DFT results

zinc-blende beryllium selenide (shear strain of +4.5% between the [001] and [110] directions) was studied in PBEsol, where its lowest zone-center optical phonon frequency (negative if imaginary) equals 495.1 cm⁻¹, its average κL at 300 K equals 102.3 W m-1 K-1 and its average κL at 300 K (isotopically pure) equals 236.7 W m-1 K-1. CaZnO2 [P4/mmm] was studied in r2SCAN, where its lowest zone-center optical phonon frequency (negative if imaginary) equals -276.1 cm⁻¹. RbAgSe [P63/mmc] was studied in r2SCAN, where its lowest zone-center optical phonon frequency (negative if imaginary) equals 44.24 cm⁻¹. Within MACE-MPA-0 (machine-learned potential), InGa6P4Sb3 [Cm] is found to have a lowest zone-center optical phonon frequency (negative if imaginary) of 44.87 cm⁻¹. In experiments on unstrained CdSiP2 (I-42d), the refractive index is 3.414 (at 632.8 nm, in the basal plane, 300 K). cadmium silicon phosphide (CdSiP2) [I-42d] (uniaxial [110] strain of +3.6%) was studied in r2SCAN, where its lowest zone-center optical phonon frequency (negative if imaginary) equals 68.51 cm⁻¹, its direction-averaged optical dielectric constant equals 9.698 and its mean long-wavelength refractive index equals 3.114. CsKAuP [P21/m] was studied in r2SCAN, where its lowest zone-center optical phonon frequency (negative if imaginary) equals 32.59 cm⁻¹. MgSrS2O8 [R-3] was studied in MACE-MPA-0 (machine-learned potential), where its lowest zone-center optical phonon frequency (negative if imaginary) equals 53.58 cm⁻¹. Co5Cu [P-62m] was studied in PET-OMat-S (machine-learned potential), where its lowest zone-center optical phonon frequency (negative if imaginary) equals 144.1 cm⁻¹. ordered Ge0.375Si0.625 [R3m] (ε = +1.6% along [0001], all other strain components zero) was studied in GFN1-xTB (tight binding), where its lowest zone-center optical phonon frequency (negative if imaginary) equals 53.04 cm⁻¹. TiWV2Ge2 [P4mm] was studied in PET-MAD-S 1.6 (machine-learned potential), where its lowest zone-center optical phonon frequency (negative if imaginary) equals 99.33 cm⁻¹. Within rVV10, W2SeS2Te [Cm] is found to have a lowest zone-center optical phonon frequency (negative if imaginary) of 19.76 cm⁻¹. Within rVV10, VWS3Te [P3m1] is found to have a lowest zone-center optical phonon frequency (negative if imaginary) of 29.09 cm⁻¹.